compound, space group, system, theory, lattice thermal conductivity along c at 300 K by the Boltzmann equation in PBEsol [W/(m K)], experiment
BeO, #216, temperature: 300, DFT-PBEsol, 426.17, "BeO (P63mc): thermal conductivity 2.5 W/(cm K), or 250 W/(m K) (approximate)"
β-VO(PO₄), -, temperature: 300, DFT-PBEsol, 1.45, -